Calculated properties

1. CsZnTiOF5 [Imma], temperature: 600, doping: 21: a constant relaxation time in r²SCAN with spin-orbit coupling thermopower at 600 K for electron doping of 10²¹ cm⁻³ within the constant scattering time approximation -194 μV/K, Seebeck coefficient at 600 K and a hole concentration of 10²¹ cm⁻³ in the constant relaxation time approximation 173 μV/K